Q: What does HSE06@PBE give for a (10-10)-oriented surface of hexagonal GaP (6.6 Å film)?
A: The ionization potential is 5.76 eV.
When GaP (F-43m) is measured, the ionisation energy is 6 eV (approximate).

Task: estimate the SCAN result for a (10-10)-oriented surface of wurtzite MgTe (space group P6_3mc) (4.0 Å film).
Answer: ionization potential 6.07 eV

Task: estimate the PBE+D3(BJ) result for a sheet of 2H-PbI2 (space group P-3m1) (3 layers).
Answer: ionization potential 6.16 eV

Task: estimate the DFT-PBEsol result for a (010)-oriented surface of monoclinic AuCuIn2O4 (space group C2/m) (8.3 Å film).
Answer: ionization potential 4.61 eV